Simulation summary

HSE06 run on Ca4AsPF2 (Pmm2, #25) (remark: doubtful: it includes the strain energy of another functional's geometry) finished: mixing enthalpy with respect to Pmmn Ca2PF and Pmmn Ca2AsF = 1.936 meV atom⁻¹